With PBEsol+U, we obtain for chalcopyrite-type CuPN2 (biaxial ε∥ = -2.4%, (110) plane) an orientationally averaged electronic relative permittivity εr,∞ of 5.940 and a mean long-wavelength refractive index of 2.437.
With r2SCAN+D3(BJ), we obtain for the scandium indium gallium nitride Sc3In2GaN6 in P3m1 (+2.25% shear deformation between [1-100] and [0001]) an orientationally averaged electronic relative permittivity εr,∞ of 6.262 and a mean long-wavelength refractive index of 2.502.